* clean 2×1 two-atomic-layer Ge film on Si(001), neutral Bi atom on Si's site, 2.36 nm² cell: HSE06-D3(BJ)//r2SCAN+rVV10 (remark: r2SCAN+rVV10 missed its lab check; includes a rearrangement of the surface; its electronic state is in doubt; may include the trapping of the dopant's carrier; the reference's carrier lies at the surface, so it depends on that one's depth) segregation energy from layer 9 to layer 3 (beneath a dimer row), negative if favorable -0.53 eV
* clean Ge(001)-2×1, strained by −3.0% in its plane, neutral Sn atom on Ge's site, 1.20 nm² cell: rev-vdW-DF2//r2SCAN+rVV10 (remark: r2SCAN+rVV10 missed its lab check; includes a rearrangement of the surface) segregation energy from layer 9 to layer 3 (beneath a dimer row), negative if favorable -0.22 eV, ΔE(9→4) under a dimer row, negative when favorable -0.06 eV